When Fr2NaGaCl5F in I4mm, #107 (sheared by +3.6% between the [110] and [001] axes) is calculated with DFT (r2SCAN), the lowest zone-center optical phonon frequency (negative if imaginary) is 25.83 cm-1, the mean electronic dielectric constant ε_∞ is 2.827 and the orientationally averaged refractive index in the long-wavelength limit is 1.681.